Computed values

Formula	System	Functional	Quadrupole coupling eQVzz/h of ¹¹⁵In [MHz]	Net spin on the atom (in its Voronoi cell) [electrons]
bixbyite In2O3	complex of N replacing O and N replacing O, charge +2, spin 1, about C2 symmetry, nucleus: In with 5 O at 2.13 to 2.17 Å and 1 N at 2.43 Å, 2.43 Å from the atom with the most spin, mean of 2 alike	r2SCAN on HSE06 geometries	155	0.031